DFT results

amorphous InGaZnO4, O atom (bonded to 1 In, 2 Ga and 1 Zn; 2.75 Å from the defect) at an O vacancy holding one H (charge -1; as H on metal; the missing O was bonded to 1 In, 1 Ga and 1 Zn; nearest metals In at 1.5 Å, Ga at 1.6 Å, Ga at 2.6 Å, Ga at 3.5 Å and Ga at 3.6 Å) by LAK on r2SCAN geometries (remark: such values missed their lab check; a learned potential made the glass; the structure isn't a minimum in HSE06; metals trap two of the electrons, and in HSE06 such forms are almost never as stable as charge +1) => ¹⁷O NMR quadrupolar coupling parameter C_Q 2.48 MHz